Computed values

TASK on r2SCAN geometries run on InP (F-43m) with Bi on 6.25% of the P sites (1.2×10²¹ cm⁻³), periodic array of neutral dopants, at the undoped r2SCAN+rVV10 lattice, no spin-orbit coupling (remark: not checked against measurements) finished: mean energy of the Bi p level in the valence band (above the valence band edge) = -0.77 eV, bottom of the Bi p level in the valence band (above the valence band edge) = -1.04 eV, top of the Bi p level in the valence band (above the valence band edge) = -0.62 eV, filling of the Bi p level in the valence band = 100 %, share on Bi of the Bi p level in the valence band = 30 %